Calculated properties

formula & symmetry & theory & remark & V/N [Å^3/atom] \\
\hline
MoO$_{10}$Rh$_{2}$W & Pmm2, #25 & PBEsol & doubtful & 11.2 \\